SevenNet-0 (machine-learned potential) predicts that Y3IrCu2Al3 (space group P-62m) has a Hill-averaged shear modulus G_H of 21.98 GPa, a modulus of elasticity (Hill average) of 60.88 GPa, an elastic constant C11 of 112.1 GPa, an elastic constant C12 of 66.42 GPa, an elastic constant C13 of 79.05 GPa and an elastic constant C33 of 127.5 GPa.

MACE-MPA-0 (machine-learned potential) predicts that Sr2InGa3O8 (space group R-3m) has a Hill-averaged shear modulus G_H of 33.92 GPa, a modulus of elasticity (Hill average) of 93.02 GPa, a maximum zone-centre phonon frequency ω_max of the modelled cell of 623.0 1/cm, a formation energy referenced to the Fd-3m phases of SrIn2O4 and SrGa2O4 of 6.696 meV per atom, an isotropic Poisson ratio (VRH) of 0.371 and a speed of sound (longitudinal, polycrystalline) of 5.534 km s⁻¹.

DFT (PBEsol) gives orthorhombic CaSn2Bi2 (space group Cmcm) a Hill-averaged shear modulus G_H of 15.01 GPa, a modulus of elasticity (Hill average) of 40.46 GPa, an isotropic Poisson ratio (VRH) of 0.348, a speed of sound (longitudinal, polycrystalline) of 2.813 km s⁻¹, an aggregate shear-wave velocity V_S of 1.359 km s⁻¹ and a Debye temperature from elastic wave velocities of 149.0 K.

PET-OMat-S (machine-learned potential) predicts that MnAl3 (space group P42/mnm) has a Hill-averaged shear modulus G_H of 61.55 GPa, a modulus of elasticity (Hill average) of 152.6 GPa, an elastic constant C11 of 165.8 GPa, an elastic constant C12 of 58.97 GPa, an elastic constant C13 of 77.06 GPa and an elastic constant C33 of 124.0 GPa.

MACE-MPA-0 (machine-learned potential) gives triclinic RbK3Sn2I12 (space group P1) a Hill-averaged shear modulus G_H of 2.37 GPa, a modulus of elasticity (Hill average) of 6.51 GPa, a maximum zone-centre phonon frequency ω_max of the modelled cell of 144.9 1/cm, a formation energy referenced to the P21/c phases of K2SnI6 and Rb2SnI6 of 0.566 meV per atom, an isotropic Poisson ratio (VRH) of 0.371 and a speed of sound (longitudinal, polycrystalline) of 1.700 km s⁻¹.

SevenNet-0 (machine-learned potential) gives monoclinic LuScNb2O8 (space group P2) a Hill-averaged shear modulus G_H of 50.07 GPa, a modulus of elasticity (Hill average) of 134.7 GPa, a maximum zone-centre phonon frequency ω_max of the modelled cell of 771.0 1/cm, an isotropic Poisson ratio (VRH) of 0.345, a speed of sound (longitudinal, polycrystalline) of 5.962 km s⁻¹ and an aggregate shear-wave velocity V_S of 2.902 km s⁻¹.

SevenNet-0 (machine-learned potential) predicts that rhombohedral Ga3AlAs3Sb (space group R3m) has a Hill-averaged shear modulus G_H of 23.38 GPa, a modulus of elasticity (Hill average) of 61.38 GPa, an elastic constant C11 of 88.02 GPa, an elastic constant C12 of 38.52 GPa, an elastic constant C13 of 35.00 GPa and an elastic constant C33 of 98.00 GPa.

DFT (PBEsol) predicts that orthorhombic ordered InP0.8Sb0.2 (space group Imm2) has a Hill-averaged shear modulus G_H of 29.12 GPa, a modulus of elasticity (Hill average) of 75.21 GPa, an isotropic Poisson ratio (VRH) of 0.291, a theoretical Vickers hardness (H_v, empirical model) of 4.397 GPa, a speed of sound (longitudinal, polycrystalline) of 4.431 km s⁻¹ and an aggregate shear-wave velocity V_S of 2.405 km s⁻¹.